Ta$_5$Al$_2$C$_3$ (space group R$\bar{3}$m) | PET-OMat-S (machine-learned potential) | G$_H$ 124.6 GPa | aggregate Young's modulus Y (VRH) 310.7 GPa | elastic stiffness coefficient c$_{11}$ 354.8 GPa | elastic stiffness coefficient c$_{12}$ 111.8 GPa | elastic stiffness coefficient c$_{13}$ 145.0 GPa | elastic stiffness coefficient c$_{33}$ 329.4 GPa
TiRuIrAl (space group P4mm) | DFT-PBEsol | G$_H$ 102.4 GPa | aggregate Young's modulus Y (VRH) 268.6 GPa | elastic stiffness coefficient c$_{11}$ 317.4 GPa | elastic stiffness coefficient c$_{12}$ 224.5 GPa | elastic stiffness coefficient c$_{13}$ 159.6 GPa | elastic stiffness coefficient c$_{33}$ 423.0 GPa
In$_2$Ga$_2$P$_2$SbAs (space group Cm) | PET-MAD-S 1.6 (machine-learned potential) | G$_H$ 32.66 GPa | aggregate Young's modulus Y (VRH) 82.94 GPa | highest zone-center phonon frequency of the computed cell 341.2 cm⁻¹ | E$_{rel}$ (reference: Pm ordering, 62% unlike pairs) 17.05 meV/atom | ν$_H$ 0.270 | empirically estimated Vickers hardness 4.932 GPa
KH (space group Fm$\bar{3}$m) | DFT-PBEsol | G$_H$ 11.16 GPa | aggregate Young's modulus Y (VRH) 26.78 GPa | elastic stiffness coefficient c$_{11}$ 32.20 GPa | elastic stiffness coefficient c$_{12}$ 6.17 GPa | elastic stiffness coefficient c$_{44}$ 10.08 GPa
Ba$_3$HfSn$_2$O$_9$ (space group Cmmm) | MACE-MPA-0 (machine-learned potential) | G$_H$ 86.54 GPa | aggregate Young's modulus Y (VRH) 215.1 GPa | ν$_H$ 0.243 | speed of sound (longitudinal, polycrystalline) 5.902 km/s | speed of sound (shear waves, polycrystal) 3.440 km/s | Debye temperature from elastic constants 463.6 K
InScO$_3$ (space group C2/m) | SevenNet-0+D3(BJ) (machine-learned potential) | G$_H$ 35.17 GPa | aggregate Young's modulus Y (VRH) 97.17 GPa
TaNb$_3$Sb$_4$ (space group Pmm2) | DFT-PBE (remark: doubtful) | G$_H$ 51.33 GPa | aggregate Young's modulus Y (VRH) 135.9 GPa | ν$_H$ 0.324 | speed of sound (longitudinal, polycrystalline) 4.640 km/s | speed of sound (shear waves, polycrystal) 2.367 km/s | Debye temperature from elastic constants 284.2 K
TiWN (space group P31m) | PET-MAD-S 1.6 (machine-learned potential) | G$_H$ 108.4 GPa | aggregate Young's modulus Y (VRH) 284.3 GPa | elastic stiffness coefficient c$_{11}$ 390.4 GPa | elastic stiffness coefficient c$_{12}$ 169.4 GPa | elastic stiffness coefficient c$_{13}$ 195.4 GPa | elastic stiffness coefficient c$_{33}$ 362.1 GPa
InGa$_3$AlAs$_5$ (space group C2), C2 ordering, 50% unlike pairs | MACE-MPA-0 (machine-learned potential) | G$_H$ 27.56 GPa | aggregate Young's modulus Y (VRH) 71.91 GPa | highest zone-center phonon frequency of the computed cell 331.1 cm⁻¹ | E$_{rel}$ (reference: Imm2 ordering, 40% unlike pairs) 3.368 meV/atom | ν$_H$ 0.304 | empirically estimated Vickers hardness 4.162 GPa
HfZr$_2$TaMo$_2$ (space group Imm2) | SevenNet-l3i5 (machine-learned potential) | G$_H$ 37.00 GPa | aggregate Young's modulus Y (VRH) 103.3 GPa
CoAg2Cu (space group Pmm2) | EAM (force field) | G$_H$ 33.84 GPa | aggregate Young's modulus Y (VRH) 93.26 GPa | ν$_H$ 0.378 | speed of sound (longitudinal, polycrystalline) 4.234 km/s | speed of sound (shear waves, polycrystal) 1.875 km/s | Debye temperature from elastic constants 257.8 K
Al$_4$P$_2$AsSb (space group R3m) | DFT-PBEsol | G$_H$ 38.64 GPa | aggregate Young's modulus Y (VRH) 98.34 GPa | elastic stiffness coefficient c$_{11}$ 130.4 GPa | elastic stiffness coefficient c$_{12}$ 45.48 GPa | elastic stiffness coefficient c$_{13}$ 38.49 GPa
cubic HgF$_2$ | PBEsol+D3(BJ) | G$_H$ 18.64 GPa | aggregate Young's modulus Y (VRH) 53.27 GPa | elastic stiffness coefficient c$_{11}$ 178.0 GPa | elastic stiffness coefficient c$_{12}$ 97.65 GPa | elastic stiffness coefficient c$_{44}$ 10.51 GPa
Pd$_3$Co$_3$Si$_2$ (space group Pmmm) | SevenNet-l3i5 (machine-learned potential) | G$_H$ 62.33 GPa | aggregate Young's modulus Y (VRH) 168.0 GPa
Y$_4$AlN$_5$ (space group R$\bar{3}$m) | MACE-MPA-0 (machine-learned potential) | G$_H$ 85.83 GPa | aggregate Young's modulus Y (VRH) 219.8 GPa | elastic stiffness coefficient c$_{11}$ 291.0 GPa | elastic stiffness coefficient c$_{12}$ 125.5 GPa | elastic stiffness coefficient c$_{13}$ 81.32 GPa | elastic stiffness coefficient c$_{33}$ 342.1 GPa
ZrTi$_5$N$_6$ (space group C2/m) | PET-OMAD-S (machine-learned potential) | G$_H$ 147.2 GPa | aggregate Young's modulus Y (VRH) 368.8 GPa